8H-ZnS, +1.6% (11-20) biaxial strain, out-of-plane dimension fixed
functional: r²SCAN
energy relative to the unstrained structure: 5.567 meV per atom
average in-plane stress (tensile positive): 2.755 GPa

NaScPb2O6 (R3, #146), (10-10) biaxial strain, ε = -0.5%
functional: GGA-PBEsol
energy relative to the unstrained structure: 0.359 meV per atom
average in-plane stress (tensile positive): -0.867 GPa

MgGa2SiN4 (I-42m, #121), (001) biaxial strain, ε = -1.5%
functional: GGA-PBEsol
energy relative to the unstrained structure: 3.593 meV per atom
average in-plane stress (tensile positive): -3.475 GPa

TlSbF4 (C2, #5), (001) biaxial strain, ε = +2%
functional: GGA-PBEsol
energy relative to the unstrained structure: 0.928 meV per atom
average in-plane stress (tensile positive): 0.368 GPa

SbTe5 (P2/m, #10), (001) biaxial strain, ε = +2%
functional: PET-OMAD-S (machine-learned potential)
energy relative to the unstrained structure: 1.512 meV per atom
average in-plane stress (tensile positive): 0.316 GPa

chalcopyrite CuGaSe2, uniaxial strain ∥ [100]: +0.8%
functional: CHGNet 0.3.0+D3(BJ) (machine-learned potential)
energy relative to the unstrained structure: -0.074 meV per atom
axial stress under uniaxial loading (tensile positive): 0.020 GPa

YSc2InN (P4/mmm, #123), uniaxial strain ∥ [110]: -0.75%
functional: PET-OMAD-S (machine-learned potential)
energy relative to the unstrained structure: 0.739 meV per atom
axial stress under uniaxial loading (tensile positive): -1.666 GPa

beta-Ge3N4 (P6_3/m, #176), (10-10) biaxial strain, ε = -1%
functional: PET-OMat-S (machine-learned potential)
energy relative to the unstrained structure: 2.642 meV per atom
average in-plane stress (tensile positive): -3.389 GPa

NiSiO3 (R-3, #148), under uniaxial strain of -2.25% in the [0001] direction, other dimensions fixed
functional: MACE-MPA-0 (machine-learned potential)
energy relative to the unstrained structure: 5.447 meV per atom
axial stress under uniaxial loading (tensile positive): -8.745 GPa

MgLa2TiO6 (C2/m, #12), under uniaxial strain of +2.4% in the [001] direction, other dimensions fixed
functional: r²SCAN
energy relative to the unstrained structure: 7.058 meV per atom
axial stress under uniaxial loading (tensile positive): 7.628 GPa

WSSe (R3m, #160), (0001) biaxial strain, ε = +1.5%
functional: rev-vdW-DF2
energy relative to the unstrained structure: 6.649 meV per atom
average in-plane stress (tensile positive): 3.614 GPa

MgZn2SSe2 (I-4m2), +3% biaxial strain in the (100) plane
functional: GGA-PBEsol
energy relative to the unstrained structure: 13.74 meV per atom
average in-plane stress (tensile positive): 3.297 GPa

CdGa4P4Se (R3m), +0.5% uniaxial strain along [0001]
functional: GGA-PBEsol
energy relative to the unstrained structure: 0.238 meV per atom
axial stress under uniaxial loading (tensile positive): 0.714 GPa

In6P3AsSb2 (P3m1), -1.5% uniaxial strain along [1-100], other dimensions held
functional: HISS
remark: doubtful: the result may have an error that comes from the set-up or the analysis
energy relative to the unstrained structure: 2.656 meV per atom
axial stress under uniaxial loading (tensile positive): -1.939 GPa

full-Heusler TaFe2Al (Fm-3m, #225), (110) biaxial strain, ε = +2.4%
functional: MS2
energy relative to the unstrained structure: 20.31 meV per atom
average in-plane stress (tensile positive): 11.08 GPa

Cd2Zn3S3Se2 (Imm2, #44), (010) biaxial strain, ε = +1%
functional: LDA
energy relative to the unstrained structure: 1.653 meV per atom
average in-plane stress (tensile positive): 1.204 GPa

Mn2CoGa (F-43m, #216), (111) biaxial strain, ε = +2.4%
functional: SevenNet-l3i5 (machine-learned potential)
energy relative to the unstrained structure: 6.912 meV per atom
average in-plane stress (tensile positive): 3.869 GPa

SbS2 (C2/m, #12), (001) biaxial strain, ε = +0.5%
functional: optB86b-vdW
energy relative to the unstrained structure: 0.279 meV per atom
average in-plane stress (tensile positive): 0.435 GPa

MgCdSnS3 (P3m1, #156), +1% (11-20) biaxial strain, out-of-plane dimension fixed
functional: r2SCAN-L
energy relative to the unstrained structure: 1.649 meV per atom
average in-plane stress (tensile positive): 1.580 GPa

Ag2CdGeSeTe3 (Cm, #8), under uniaxial strain of +2% in the [100] direction, other dimensions fixed
functional: SG4
energy relative to the unstrained structure: 2.260 meV per atom
axial stress under uniaxial loading (tensile positive): 1.257 GPa

Ta3Sn (Pm-3n), -3.6% biaxial strain in the (001) plane
functional: PET-OMat-S (machine-learned potential)
energy relative to the unstrained structure: 45.66 meV per atom
average in-plane stress (tensile positive): -12.47 GPa

MnCo2Sn3 (Cmmm, #65), +2% (100) biaxial strain, out-of-plane dimension fixed
functional: r²SCAN
remark: doubtful: the cells may be in different spin or electronic states, so their differences needn't come from the stated change
energy relative to the unstrained structure: 2.405 meV per atom
average in-plane stress (tensile positive): 0.971 GPa

In4AlP4Sb (Imm2), +0.75% uniaxial strain along [010]
functional: LDA
energy relative to the unstrained structure: 0.397 meV per atom
axial stress under uniaxial loading (tensile positive): 0.666 GPa

AlB2N3 (P3m1, #156), uniaxial strain ∥ [11-20]: -0.5%
functional: GGA-PBEsol
energy relative to the unstrained structure: 0.305 meV per atom
axial stress under uniaxial loading (tensile positive): -2.535 GPa